{"formula": "ScNi3Ru3P4(10-11)", "sg": "P-6m2, No. 187", "xc": "RPBE", "DFT-RPBE adsorption energy E_ad of molecularly adsorbed CO [eV]": -1.70, "RPBE energy of CO fragments coadsorbed on neighboring sites [eV]": -0.71}
{"formula": "TiRe4OsN2", "sg": "P-3m1, No. 164", "xc": "r2SCAN meta-GGA", "average volume per atom [Å3/atom]": 12.1}
{"formula": "−1.9% strained Si(111) with a mixed 2:1 H/SH termination", "xc": "HSE06 hybrid DFT", "E_vac − E_VBM [eV]": 5.08, "electron affinity energy [eV]": 4.16}
{"formula": "LiBaPdGe", "sg": "P21/m", "case": "(001) surface", "xc": "GGA-PBE", "vacuum work function [eV]": 1.89}